DFT results

Crystal, Case, Theory, Remark, Outward kinetic energy left to the Al once it has escaped (estimated after a recoil of 4.55 eV) [eV], Outward kinetic energy left to the Al once it has escaped (estimated after a recoil of 6.174 eV) [eV]
clean Al(111), "recoil ejection of Al from the surface, kick along the outward normal to the Al atom, which has 9 Al-Al bonds to the surface and is outermost, 0.83 nm² cell at 0 K", r²SCAN molecular dynamics, not checked against measurements, 0.15, 1.84